PBEsol gives Al1 Ga1 (Amm2, #38) (3/3 superlattice) a volume of 17.5 Å³ per atom.
PBEsol gives α-MnSe (remark: not the ground state) a formation energy of -0.24 eV per atom. Measurements on it find a formation enthalpy of -37 kcal/mol (298 K).